Computed values

Crystal	Symmetry	Case	Theory	Result
LaAgCuIn3 intermetallic	P-6m2	-	r2SCAN	crystal density 8.009 g/cm³; average distance from each atom to its closest neighbor 2.898 Å; a 5.949 Å; cell parameter along the c axis 4.430 Å; mean distance d_avg of the 8 nearest atoms from the In site 2.889 Å
In2 N1 Te1	P4/mmm	-	r2SCAN	crystal density 6.904 g/cm³; average distance from each atom to its closest neighbor 2.805 Å; mean nearest-neighbour (NN) distance of tellurium for a coordination number of 6 2.816 Å; mean nearest-neighbour (NN) distance of nitrogen for a coordination number of 6 2.816 Å
MgSc2ZrO6 (magnesium scandium zirconium oxide)	R3	-	r2SCAN	crystal density 4.295 g/cm³; average distance from each atom to its closest neighbor 2.052 Å; a 5.327 Å; cell parameter along the c axis 14.23 Å; mean distance d_avg of the 6 nearest atoms from the Zr site 2.114 Å
BiSb3Te6	Cm	-	r2SCAN+D3(BJ)	crystal density 6.564 g/cm³; average distance from each atom to its closest neighbor 3.014 Å; a 22.51 Å; b-axis lattice constant 4.286 Å; cell parameter along the c axis 7.442 Å; β angle of the conventional unit cell 109.2 deg
Na3ScO3	Pm-3m	-	r2SCAN	crystal density 3.030 g/cm³; average distance from each atom to its closest neighbor 2.230 Å; a 4.460 Å; mean distance d_avg of the 6 nearest atoms from the Sc site 2.230 Å
H2 O2 S1 Sc2 Se1	Pm	-	r2SCAN	crystal density 3.180 g/cm³; average distance from each atom to its closest neighbor 1.598 Å; a 6.020 Å; b-axis lattice constant 3.570 Å; cell parameter along the c axis 6.041 Å; β angle of the conventional unit cell 109.1 deg
CaPbF6 (calcium lead fluoride)	R-3	-	r2SCAN	crystal density 5.981 g/cm³; average distance from each atom to its closest neighbor 2.143 Å; a 6.953 Å; cell parameter along the c axis 7.187 Å; mean distance d_avg of the 12 nearest atoms from the Ca site 2.644 Å
Br2 I1 Sc1	C2/m	pressure: 2 GPa	r2SCAN+D3(BJ)	crystal density 4.595 g/cm³; average distance from each atom to its closest neighbor 2.675 Å; mean distance d_avg of the 2 nearest atoms from the Sc site 2.618 Å